First-principles data

HSE predicts that an N dangling bond (backed by three Ga) with added H near the interface of Al2SiO5 on GaN(0001) (1.2 Å into the GaN from interface 2, the N face, (000-1), of GaN against Al2SiO5) (remark: one site in one model; shallow levels aren't counted; a lower structure may be missing) has a stable charge state across the GaN band gap of 0.00 e. r²SCAN predicts that near-interface N vacancy in SiO2/GaN(1-100) (1.8 Å into the GaN from interface 2, at a site bonded to 4 Ga) (remark: one site in one model; shallow levels aren't counted; the defect moves or rebonds away from this site) has a stable charge state across the GaN band gap of 1 e.